| formula | symmetry | case | theory | remark | result |
|---|---|---|---|---|---|
| NiPtF6 (nickel platinum fluoride) | P-31c, trigonal | - | r²SCAN+U | - | rms displacement at 298 K (Ni, c) 0.077 Å; rms displacement at 298 K (Ni, perpendicular to c) 0.080 Å; rms displacement at 298 K (Pt, c) 0.066 Å; rms displacement at 298 K (Pt, perpendicular to c) 0.070 Å; rms displacement at 298 K (F, c) 0.107 Å; rms displacement at 298 K (F, perpendicular to c) 0.098 Å |
| Cu2SrGeSe4 | Ama2, orthorhombic | conduction electrons | HSE06 with spin–orbit coupling | - | Seebeck coefficient at 600 K (doping 1e+18 per cm³) -583 μV/K; Seebeck coefficient at 600 K (doping 1e+19 per cm³) -386 μV/K; Seebeck coefficient at 600 K (doping 1e+20 per cm³) -200 μV/K; Seebeck coefficient at 600 K (doping 1e+21 per cm³) -58 μV/K |
| Co-Ir compound Co7Ir | Fm-3m, cubic | - | PBEsol | - | electron phonon coupling lambda (carriers by spin, minority) 0.86; transport electron phonon coupling (carriers by spin, minority) 1.00 |
| Ba7Pd(BO3)6 | R-3 | electrons | r²SCAN with spin–orbit coupling | The electrons are so heavy that they may hop rather than move in bands, which the calculation assumes | Seebeck coefficient at 600 K (doping 1e+18 per cm³) -783 μV/K; Seebeck coefficient at 600 K (doping 1e+19 per cm³) -584 μV/K; Seebeck coefficient at 600 K (doping 1e+20 per cm³) -385 μV/K; Seebeck coefficient at 600 K (doping 1e+21 per cm³) -178 μV/K |
| SrTiIrO6 (strontium titanium iridium oxide) | P312, trigonal | - | r²SCAN and HSE06 | - | strongest infrared line 251 cm-1; strongest infrared line's intensity 5806 km/mol; total infrared intensity 12725 km/mol; highest polar longitudinal frequency 725 cm-1 |
| YZr2F11 (yttrium zirconium fluoride) | Ibam, orthorhombic | - | r2SCAN | - | isochoric specific heat at 298 K 0.610 J/(g K) |
| LiPbP3O9 | P-1 | - | r2SCAN | - | rms displacement along one axis at 0 K (Li) 0.091 Å; rms displacement along one axis at 0 K (Pb) 0.037 Å; rms displacement along one axis at 0 K (P) 0.043 Å; rms displacement along one axis at 0 K (O) 0.063 Å |
| BaCuAs | P-6m2 | electrons | HSE06 with spin–orbit coupling | - | highest power factor over relaxation time (300 K) 49 ×10¹⁰ W/(m K² s); highest power factor over relaxation time (600 K) 91 ×10¹⁰ W/(m K² s); highest power factor over relaxation time (900 K) 120 ×10¹⁰ W/(m K² s) |
| W7Mo | Im-3m | - | r2SCAN | without LO-TO splitting | top optical phonon 249 cm⁻¹ |
| MgSiAsP | I212121, orthorhombic | - | r2SCAN | - | energy of formation -0.5 eV per atom |
| Mn5Si2 | P41212 | - | r2SCAN | - | vibrational free energy (50 K) 42 meV/atom; vibrational free energy (100 K) 40 meV/atom; vibrational free energy (200 K) 28 meV/atom; vibrational free energy (298 K) 5 meV/atom; vibrational free energy (600 K) -104 meV/atom; vibrational free energy (1000 K) -308 meV/atom |
| La3PdGa5O14 (lanthanum palladium gallium oxide) | P321, trigonal | - | r2SCAN | signs depend on the cell's orientation | second-harmonic coefficient (d11) -3.66 pm/V |
| LaBiAl2O6 (lanthanum bismuth aluminum oxide) | Imm2, orthorhombic | - | r2SCAN | - | isochoric specific heat at 298 K 0.378 J/(g K) |
| aluminum thiophosphate (AlPS4) | P-42c, tetragonal | p-type transport | HSE06 with spin–orbit coupling | - | Seebeck coefficient at 600 K (doping 1e+18 per cm³) 682 μV/K; Seebeck coefficient at 600 K (doping 1e+19 per cm³) 484 μV/K; Seebeck coefficient at 600 K (doping 1e+20 per cm³) 292 μV/K; Seebeck coefficient at 600 K (doping 1e+21 per cm³) 128 μV/K |
| Ga2TeS2 | Cc | at 300 K | r²SCAN+rVV10 | - | lattice thermal conductivity (a) 4.2 W/(m K); lattice thermal conductivity (b) 3.5 W/(m K); lattice thermal conductivity (c) 5.8 W/(m K) |
| tetragonal praseodymium orthovanadate | I41/amd, tetragonal | - | r2SCAN | - | electron Frohlich coupling 2.69; electron polaron binding 168 meV; electron polaron mass 1.9 m_e; hole Frohlich coupling 6.27; mean longitudinal polar phonon 60 meV |
| KSbO2 | C2/c | at 300 K | r2SCAN | - | lattice thermal conductivity (a) 1.9 W/(m K); lattice thermal conductivity (b) 0.82 W/(m K); lattice thermal conductivity (c) 3.4 W/(m K) |
| Ca-Ag compound CaAg | Cmcm, orthorhombic | - | r2SCAN | - | highest phonon frequency 178 cm-1; mean phonon frequency 111 cm-1; Debye temperature of the mean phonon frequency 212 K; widest phonon gap 8 cm-1; zero point energy 20.6 meV/atom; isochoric specific heat at 298 K 0.328 J/(g K) |
| BaSr3Sn2 | Pmc21 | at 300 K | r2SCAN | - | frequency below which heat is carried (50%) 30 cm-1; frequency below which heat is carried (90%) 83 cm-1 |
| RbSrCO3F | P-6m2, hexagonal | - | r2SCAN | signs depend on the cell's orientation | electrons' part of the Pockels coefficient (r22) -1.37 pm/V |
| Ho3LiGe2O8F2 | C2/c, monoclinic | evaluated at temperature T = 300 K | r2SCAN | - | median free path (heat carriers) 38 nm; median speed (heat carriers) 2.8 km/s; median lifetime (heat carriers) 12 ps |
| V9S8 (vanadium sulfide) | P1, triclinic | evaluated at temperature T = 600 K | r2SCAN | - | cubic forces at classical thermal displacements percent of harmonic 23; four phonon percent of heat carrying phonons scattering 4; tunnelling percent of conductivity 6 |
| MgHgS2 (magnesium mercury sulfide) | I-42d, tetragonal | - | r2SCAN | signs depend on the cell's orientation | Pockels coefficient (r63) -9.20 pm/V; Pockels coefficient (r41) -5.79 pm/V |
| TbAsSe | Pnma, orthorhombic | - | r2SCAN | - | mean on site force constant (Tb) 124 N/m; mean on site force constant (As) 99 N/m; mean on site force constant (Se) 116 N/m |